Computed values

crystal, symmetry, system, theory, remark, substitution energy [eV]
In4AlP4Sb, I-4m2, "Ge substituting for P (next to 4 In), 1 in 12", SG4, doubtful: it includes the strain energy of another functional's geometry, 0.96
SrBaGe3, C2/c, "aluminum dopant on a germanium site (Al(Ge)) (site 2 of 3), 1 out of 18", PET-OMat-S (machine-learned potential), -, 0.06
NiRuCaSi2, I-4m2, "sodium dopant on a calcium site (Na(Ca)), 1 out of 5", r2SCAN+SOC, doubtful: it includes the strain energy of another functional's geometry, 1.71
Zn2Cd2S3Se, Amm2, "mercury dopant on a zinc site (Hg(Zn)), 1 out of 8", SG4, doubtful: it includes the strain energy of another functional's geometry, 1.14